Computed values

With r2SCAN meta-GGA, we obtain for CaAu₂Al₄Si in P4/nmm a NN Au–Si separation of 2.45 Å, a NN Au–Al separation of 2.57 Å and a NN Ca–Au separation of 3.23 Å.

With r2SCAN+rVV10, we obtain for Tl2MnSiS4 in C2/c a mean atoms-in-molecules (AIM) charge on Tl of 0.64 e, a mean atoms-in-molecules (AIM) charge on Mn of 1.19 e, a mean atoms-in-molecules (AIM) charge on Si of 2.68 e and a mean atoms-in-molecules (AIM) charge on S of -1.29 e.